With rev-vdW-DF2, we obtain for the reaction Sc(N(CH3)2)2* + H* → Sc(N(CH3)2)* + HN(CH3)2* on Sc/Si-terminated ScSi(010) (axes c < a < b) (remark: the saddle is only one stage's, and another may be higher; DFT didn't follow the whole path) a transition-state Sc–N bond length for the bond being broken of 2.14 angstrom, a length of the forming N-H bond in the transition state of 1.31 angstrom, an imaginary frequency of the transition state (magnitude, rigid slab) of 1089 1/cm, a transition-state net Bader charge of the adsorbate of -0.18 e and a ZPE difference between transition state and initial state of 0.01 eV.